Calculated properties

Calculations on TiCuGeSb [P4/nmm] with r2SCAN+rVV10 yield a total magnetic moment per atom of 0.0 μB/atom.

Calculations on Lu₂Cr₄Al₃C₃ [No. 12] with r2SCAN yield a total magnetic moment per atom of 0.0 μB/atom.

With r2SCAN+U, we obtain for Ba3Fe2O7 [Cmce] a total magnetic moment per atom of 0.7 μB/atom.

With r2SCAN, we obtain for LiTaO₃ (lithium metatantalate) [No. 204] a total magnetic moment per atom of 0.0 μB/atom.